{"formula": "orthorhombic NiFeB2", "sg": "#38", "xc": "r2SCAN meta-GGA", "magnetic moment [μ_B/atom]": 0.37}
{"formula": "tetragonal NbFePb2O6", "sg": "#123", "xc": "revTPSS", "magnetic moment [μ_B/atom]": 0.39}